Hg$_{14}$CuAg$_8$GdB$_8$Se$_{32}$ (P$\bar{4}$) was studied in HSE06 hybrid DFT, where its calculated band gap equals 0.69 eV.